Computed values

Formula, Space group, Method, Remark, Result
SrZrTe4 (strontium zirconium telluride), "Cmcm, #63", r2SCAN+rVV10, -, minimum Te–Te interatomic distance 2.85 Å; closest Zr–Te contact distance 2.86 Å; closest Sr–Te contact distance 3.31 Å
Ac2CuUS6 (actinium copper uranium sulfide), "C2/m, #12", r²SCAN, -, net magnetic moment μ 0.0 μ_B/atom
monoclinic La2NiMnO6, -, r2SCAN+U, -, effective mass of holes in the b direction 0.75 m0; hole effective mass along [100] 0.80 m0; out-of-plane hole effective mass (⊥ ab) 2.8 m0
Nb-Mo-Ga compound NbMoGa, "I4mm, #107", r²SCAN, -, volume 16 Å^3/atom
Tl2PrYSe4 (thallium praseodymium yttrium selenide), "P2/m, #10", r2SCAN+rVV10, -, conduction-band effective mass 0.78 m0
ZrVMo, Imma, r²SCAN, -, formation enthalpy -0.1 eV per atom
Cu13Ge3MoS16, "P-43n, #218", HSE06, -, theoretical band gap 0.0 eV
TiMnCo2Pt2Al2, P-4m2, r²SCAN, -, reflectance at 450 nm 54 %; reflectance at 550 nm 53 %; reflectance at 633 nm 50 %; reflectance at 650 nm 49 %
C6H18O8P2Zn, C2/c, r2SCAN+rVV10, -, 3d orbital population per Zn atom (occupied states) 9.9; barycentre of the filled part of the Zn 3d band referenced to the valence band edge E_v -3.54 eV; 1s orbital population per H atom (occupied states) 0.6; barycentre of the filled part of the H 1s band referenced to the valence band edge E_v -4.23 eV; 2p orbital population per C atom (occupied states) 3.2; barycentre of the filled part of the C 2p band referenced to the valence band edge E_v -3.12 eV
AuGaS2 (gold gallium sulfide), "I-42d, #122", r2SCAN with spin–orbit coupling, -, energy separation of the spin-split valence bands 24 meV; linear spin-splitting coefficient for holes 0.42 eV Å; spin splitting Δ_CB 0.00 meV; conduction-band spin-splitting constant α 0.39 eV Å
Mg-Mo-Pt compound Mg3MoPt12, "P4/mmm, #123", r²SCAN, -, absolute value of the spin moment μ_S at the Mo site (SOC included) 0.45 μB
Li2Ba6Pb3(P4O13)2(P2O7)2, "P-1, #2", r²SCAN, -, Bader partial charge averaged over Li sites 0.91 e; Bader partial charge averaged over Ba sites 1.71 e; Bader partial charge averaged over Pb sites 1.54 e; Bader partial charge averaged over P sites 3.86 e; Bader partial charge averaged over O sites -1.57 e
Ba-Ca-Mg compound Ba2CaMg, "Imm2, #44", r²SCAN, -, closest Ca–Mg contact distance 3.39 Å; closest Ba–Mg contact distance 3.75 Å
C12H10CuN2O6, "Cc, #9", r2SCAN+rVV10 shifted to the HSE06 gap, -, n(0) 1.82; high-frequency dielectric constant 3.33; real part of the complex refractive index at 589 nm 1.89; Δn(λ → ∞) 0.332; optical birefringence at 589 nm 0.387; direct absorption onset at α = 1 μm⁻¹ 3.35 eV
double perovskite Ba2EuSbO6, -, r²SCAN, -, Bader partial charge averaged over Ba sites 1.59 e; Bader partial charge averaged over Eu sites 2.07 e; Bader partial charge averaged over Sb sites 3.04 e; Bader partial charge averaged over O sites -1.38 e
Rb(H2SO4)(HSO4), P21/c, r²SCAN, -, closest H–O contact distance 1.00 Å; closest S–O contact distance 1.43 Å; closest Rb–O contact distance 2.93 Å
Sc-Ta-Co-Ru compound ScTaCoRu, "P4mm, #99", r²SCAN, -, net magnetic moment μ 0.3 μ_B/atom
Sc-Mg-Rh-Al compound Sc2MgRh4Al, "P4/mmm, #123", r²SCAN, -, free-carrier plasma energy without interband screening 4.61 eV; lowest-energy plasmon 13.00 eV; −Re(ε)/Im(ε) at a wavelength of 633 nm 0.54; solar energy absorption of an opaque layer 41 %; visible light transmittance of a 10 nm film 39 %; width of the hyperbolic frequency range 0.00 eV
Nd-Bi compound Nd5Bi3, "P63/mcm, #193", r2SCAN+rVV10, -, free-carrier plasma energy without interband screening 2.73 eV; lowest bare plasma energy over all polarisations 1.98 eV; solar energy absorption of an opaque layer 56 %; visible light transmittance of a 10 nm film 37 %; mean imaginary dielectric constant ε₂ due to interband transitions at wavelengths of 800 to 2500 nm 14
Sb2Br9, P-3m1, r2SCAN+rVV10, -, mean imaginary dielectric constant ε₂ due to interband transitions at wavelengths of 800 to 2500 nm 2.5
HfI3 (hafnium iodide), "P63/mcm, #193", r2SCAN+rVV10, "metallic, and in good metals electrons carry most of the heat", "electronic contribution to the thermal conductivity (WF law, PBEsol with SOC, 300 K) 4.7 W/(m·K); Pugh's ductility index (B/G) 1.29; v_l 2.27 km s⁻¹; transverse acoustic velocity 1.40 km s⁻¹; average sound speed v_avg 1.54 km s⁻¹; T_D 138 K; κ_L,min 0.25 W/(m·K)"
Y-Ir-Ag compound Y2IrAg, "Fm-3m, #225", r²SCAN, -, modulus of rigidity 34.2 GPa; Young's modulus 92.6 GPa; Poisson ratio (ν) 0.35; ρ_calc 9.23 g/cm3; bulk modulus 105 GPa; universal anisotropic index 0.00
Ti4O3N, "Pm-3m, #221", HSE06, -, theoretical band gap 0.0 eV
Mg-Au-Zn compound MgAu2Zn4, "R-3m, #166", r²SCAN, -, "ħω_p 7.72 eV; rms Fermi velocity ⟨v_F²⟩^(1/2) 12.1 ×10⁵ m/s; ρ_0λ product 10.5 ×10⁻¹⁶ Ω m²; ω_p,min 5.87 eV; ħω_p (max) 8.49 eV; resistivity scaling figure of merit ρλ for the best axis 9.03 ×10⁻¹⁶ Ω m²"
CaCl2·4H2O, P-1, r2SCAN+rVV10 shifted to the HSE06 gap, -, n(0) 1.60; high-frequency dielectric constant 2.57; real part of the complex refractive index at 589 nm 1.62; Δn(λ → ∞) 0.040; optical birefringence at 589 nm 0.042; Abbe no. 58
Hf10Ga6C (hafnium gallium carbide), "P-31m, #162", r²SCAN, -, free-carrier plasma energy without interband screening 2.50 eV; lowest bare plasma energy over all polarisations 1.97 eV; lowest-energy plasmon 16.49 eV; solar energy absorption of an opaque layer 48 %; visible light transmittance of a 10 nm film 27 %; width of the hyperbolic frequency range 0.00 eV
C11H9ClN2, P-1, r2SCAN+rVV10, -, main component V_zz of the EFG tensor at Cl 34.3 ×10²¹ V/m²; EFG asymmetry parameter η at the Cl site 0.10; Cl quadrupolar coupling magnitude 67.7 MHz; highest-frequency Cl NQR line 33.9 MHz
Zn2NiV3O8 (zinc nickel vanadium oxide), "C2, #5", r2SCAN+U, -, valence-band separation E_v1 − E_v2 within the VBM spin channel 0.01 eV
Ca-Au-Sn compound Ca2Au8Sn, "C2/m, #12", r²SCAN, -, CIE L* 86; CIELAB red-green coordinate a* -1; b* coordinate in CIELAB colour space 6; C* 6
SiTe2, "P21/c, #14", r2SCAN+rVV10 shifted to the HSE06 gap, -, theoretical excess of the optical onset over the energy gap 0.44 eV; direct absorption onset at α = 10 μm⁻¹ 2.33 eV; α_direct at λ = 589 nm 4.9 per μm; ideal solar conversion efficiency of a 0.5 micron thick PV cell without phonon-assisted absorption 19.9 %
La-Rh-In compound LaRh4In, "F-43m, #216", HSE06, -, theoretical band gap 0.0 eV
Y5Sn2Si2 (yttrium tin silicide), "Cmce, #64", r²SCAN, -, theoretical band gap 0.0 eV